r²SCAN predicts that orthorhombic BaPbO3 has an EFG Vzz (Ba) of -5.14 ×10²¹ V/m², a Ba-site field-gradient asymmetry parameter of 0.64, a Ba quadrupolar coupling magnitude of 29.3 MHz, a maximum barium nuclear quadrupole resonance (NQR) frequency of 15.6 MHz, an EFG Vzz (Pb) of -1.73 ×10²¹ V/m² and a Pb-site field-gradient asymmetry parameter of 0.97.